First-principles data

compound & space group & case & theory & remark & formation enthalpy [eV] \\
\hline
hexagonal Pd2Ag7 & P-62m, hexagonal & neutral vacancy on the Pd sublattice, supercell of 27 atoms, under silver-rich conditions & HSE06 & doubtful: it includes the strain energy of another functional's geometry & 0.61 \\
SnGe14Si & P3m1 & neutral Ge vacancy (site 3 of 14), 64-atom cell, from the pure elements & r²SCAN & doubtful & 2.29 \\
Y2Pt4GeSi3 & P-4m2 & neutral Y-on-Pt antisite (site 1 of 3), 30-atom cell, from the pure elements & LAK & doubtful: it includes the strain energy of another functional's geometry & 2.19 \\
triclinic TlMo2O2Cl7 & P-1, triclinic & neutral Tl antisite on the Mo site (5-fold site), 24-atom host supercell, chemical potentials taken from the elemental phases & r²SCAN & doubtful: it includes the strain energy of another functional's geometry & 5.65 \\
trigonal MgCdZnSe3 & P3m1, trigonal & neutral vacancy on the Mg sublattice, 54-atom host supercell, chemical potentials taken from the elemental phases & LDA & doubtful: it includes the strain energy of another functional's geometry & 5.02 \\
trigonal Ba2Sr7 & P-31m, trigonal & neutral H at an interstitial site, supercell of 27 atoms, under barium-rich conditions & GGA-PBEsol & doubtful & -0.91 \\
monoclinic Pd5CuGa6 & C2/m, monoclinic & neutral vacancy on the Ga sublattice (8-fold site), 36-atom host supercell, chemical potentials taken from the elemental phases & GGA-PBEsol & - & 0.34 \\
trigonal InAl5N6 & P3m1, trigonal & neutral vacancy on the N sublattice (site 6 of 6), 48-atom host supercell, chemical potentials taken from the elemental phases & PET-OMat-S (machine-learned potential) & - & 0.38 \\
tetragonal MgRh2PdB & P4/mmm, tetragonal & neutral B antisite on the Pd site, 30-atom host supercell, chemical potentials taken from the elemental phases & HSE06 & doubtful: it includes the strain energy of another functional's geometry & 0.73 \\
VMoNbS6 & - & neutral vacancy on the S sublattice (next to 1 Mo and 2 Nb) in a sheet, 27-atom host supercell, chemical potentials taken from the elemental phases & HSE06 & doubtful: it includes the strain energy of another functional's geometry & 3.09 \\
trigonal TaMoS3Se & P3m1, trigonal & neutral vacancy on the Mo sublattice (next to 3 S and 3 Se), 36-atom host supercell, chemical potentials taken from the elemental phases & rev-vdW-DF2 & doubtful: it includes the strain energy of another functional's geometry & 5.52 \\
orthorhombic Hf2SnGeO8 & Cmm2, orthorhombic & neutral Sn antisite on the Ge site, 48-atom host supercell, chemical potentials taken from the elemental phases & r²SCAN+SOC & doubtful: it includes the strain energy of another functional's geometry & -0.32 \\
Mg3MnN3 & Cmcm & neutral Mn vacancy, 28-atom cell, from the pure elements & GGA-PBEsol & doubtful: it includes the strain energy of another functional's geometry & 4.61 \\
rhombohedral Mo6BiSe8 & R-3, rhombohedral & neutral vacancy on the Se sublattice (3-fold site), 30-atom host supercell, chemical potentials taken from the elemental phases & MACE-MPA-0 (machine-learned potential) & - & 2.40 \\
Zr6AlO & R-3 & neutral Al vacancy, 32-atom cell, from the pure elements & SevenNet-l3i5 (machine-learned potential) & - & 2.36 \\
trigonal Hf2Zr3MoN6 & P31m, trigonal & neutral vacancy on the Hf sublattice, 36-atom host supercell, chemical potentials taken from the elemental phases & HSE06 & doubtful: it includes the strain energy of another functional's geometry & 5.40 \\
triclinic In4Ga3PAs6 & P1, triclinic & neutral vacancy on the In sublattice (site 1 of 4), 28-atom host supercell, chemical potentials taken from the elemental phases & GGA-PBEsol & - & 3.48 \\
monoclinic HfPd5Cu2 & C2/m, monoclinic & neutral vacancy on the Pd sublattice (next to 4 Hf and 8 Pd), 32-atom host supercell, chemical potentials taken from the elemental phases & optPBE-vdW & doubtful: it includes the strain energy of another functional's geometry & 1.82 \\
tetragonal Ta3Cu2 & I4/mmm, tetragonal & neutral vacancy on the Ta sublattice (14-fold site), supercell of 25 atoms, under copper-rich conditions & LDA & doubtful: it includes the strain energy of another functional's geometry & 3.81 \\
orthorhombic Sr2Bi3 & Pnna, orthorhombic & neutral O at an interstitial site, supercell of 40 atoms, under bismuth-rich conditions & HSE06 & doubtful: it includes the strain energy of another functional's geometry & -2.29 \\
trigonal Au4AgCu2Sn5 & P3m1, trigonal & neutral vacancy on the Au sublattice (site 4 of 4), 36-atom host supercell, chemical potentials taken from the elemental phases & rev-vdW-DF2 & doubtful: it includes the strain energy of another functional's geometry & 0.29 \\
tetragonal YSc2ZrSb2 & I4mm, tetragonal & neutral vacancy on the Y sublattice, 30-atom host supercell, chemical potentials taken from the elemental phases & TM & doubtful: it includes the strain energy of another functional's geometry & 3.28 \\
rhombohedral Ca2YAl9 & R-3m, rhombohedral & neutral Ca antisite on the Al site (site 2 of 3), 48-atom host supercell, chemical potentials taken from the elemental phases & MS0 & doubtful: it includes the strain energy of another functional's geometry & 1.20 \\
Hf4ZrS8Te2 & P3m1 & neutral Zr-on-Hf antisite (site 4 of 4), 45-atom cell, from the pure elements & rVV10 & - & -0.15 \\
tetragonal HfTa5C6 & P4/mmm, tetragonal & neutral vacancy on the C sublattice (site 4 of 4), 48-atom host supercell, chemical potentials taken from the elemental phases & r²SCAN+SOC & doubtful: it includes the strain energy of another functional's geometry & 0.74 \\
triclinic Ga6Al2N5As3 & P1, triclinic & neutral vacancy on the N sublattice (site 1 of 5), 32-atom host supercell, chemical potentials taken from the elemental phases & HSE06 & doubtful: it includes the strain energy of another functional's geometry & 2.14 \\
rhombohedral K5F4Cl & R-3m, rhombohedral & neutral vacancy on the K sublattice (site 2 of 3), 40-atom host supercell, chemical potentials taken from the elemental phases & LDA & doubtful: it includes the strain energy of another functional's geometry & 5.21 \\
trigonal TiMnTe4 & P-3m1, trigonal & neutral vacancy on the Mn sublattice, 24-atom host supercell, chemical potentials taken from the elemental phases & LDA & doubtful: it includes the strain energy of another functional's geometry & 1.25 \\
tetragonal SnGe4SiN8 & I-4, tetragonal & neutral Si antisite on the Ge site, 28-atom host supercell, chemical potentials taken from the elemental phases & HSE06 & - & -2.36 \\
hexagonal BaCdOSe & P63mc, hexagonal & neutral vacancy on the O sublattice, 32-atom host supercell, chemical potentials taken from the elemental phases & HSE06 & - & 3.78 \\
trigonal Mg2HfPt3 & P-3m1, trigonal & neutral Pt antisite on the Hf site, 36-atom host supercell, chemical potentials taken from the elemental phases & GGA-PBEsol & - & 1.90 \\
hexagonal Ti5In3 & P63/mcm, hexagonal & neutral N at an interstitial site, supercell of 32 atoms, under indium-rich conditions & r²SCAN & - & -4.36 \\